diamond (carbon), substitutional Ge atom, zero net charge / HSE06 (partly with r2SCAN force constants) + T-matrix (remark: not checked against measurements) / lowest resonant phonon-scattering frequency, sharp or broad, from the scattering phase shifts 8.9 THz
ZnInGaO4 (R3m), Na on In's site, ordered model, charge -2 / HSE06 (partly with r2SCAN force constants) + T-matrix (remark: not checked against measurements; the defect's scattering is probably a little low; a charged defect's resonance can depend on the cell's size; the change in the bonds probably reaches beyond the atoms calculated; the real, disordered material conducts heat much less well) / lowest resonant phonon-scattering frequency, sharp or broad, from the scattering phase shifts 3.1 THz